DFT results

Calculations on the (31-3) surface of AgMg2InS4 [Cm] with r²SCAN yield a surface energy of 0.56 J m-2.
With r²SCAN with independent particles and HSE06's gap, at 589 nm, we obtain for Ga3AlO6 [P-1] an optical birefringence at λ = 589 nm (provided ħω is below the direct bandgap) of 0.016 and a real part of the refractive index at 589 nm (provided the direct gap exceeds the photon energy) of 1.84.